Calculated properties

crystal & symmetry & method & remark & m$_{h}$* (harmonic average over directions) [m_0] \\
\hline
F3 P1 Y2 & No. 65 & r2SCAN & doubtful & 2.419 \\